Computed values

HSE06 on r2SCAN geometries run on amorphous InGaZnO₄, O atom (bonded to 1 In, 1 Ga and 1 Zn; 2.77 Å from the defect) at an O vacancy (charge +2; the missing O was bonded to 2 In and 1 Ga; nearest metals Ga at 2.4 Å, In at 2.5 Å, In at 2.5 Å, Ga at 3.0 Å and Zn at 3.1 Å) (remark: such values missed their lab check; a learned potential made the glass) finished: quadrupole coupling C_Q of ¹⁷O = -4.14 MHz
HSE06 on r2SCAN geometries run on amorphous In-Ga-Zn oxide (In:Ga:Zn = 2:2:1), O atom (bonded to 2 In, 1 Ga and 1 Zn at 1.88 to 2.33 Å), defect-free, quenched sample 3 (remark: such values missed their lab check; a learned potential made the glass; the sign means little, as η is near 1) finished: quadrupole coupling C_Q of ¹⁷O = 1.96 MHz
r2SCAN meta-GGA run on amorphous InGaZnO_x (In/Ga/Zn molar ratio 1/1/2), O atom (bonded to 2 In and 1 Ga; 3.78 Å from the defect) at interstitial H (charge -1; as H on metal; nearest metals In at 1.8 Å, In at 1.9 Å, Zn at 2.2 Å, Zn at 2.9 Å and Zn at 3.2 Å) (remark: such values missed their lab check; a learned potential made the glass; usually not the lowest form at this charge; includes a lasting rearrangement of the glass) finished: quadrupole coupling C_Q of ¹⁷O = 4.00 MHz, field-gradient asymmetry η = 0.17
r2SCAN meta-GGA run on amorphous Ga₂O₃, O atom (bonded to 3 Ga; 3.11 Å from the defect) at interstitial H (charge +1; as a hydroxyl; nearest metals Ga at 2.4 Å, Ga at 2.5 Å, Ga at 2.6 Å, Ga at 2.6 Å and Ga at 2.7 Å) (remark: such values missed their lab check; a learned potential made the glass) finished: quadrupole coupling C_Q of ¹⁷O = 6.95 MHz, field-gradient asymmetry η = 0.26